Simulation summary

Calculations on Fr2KGa3F12 (R-3m) with r²SCAN yield a formation enthalpy of -3.02 eV per atom.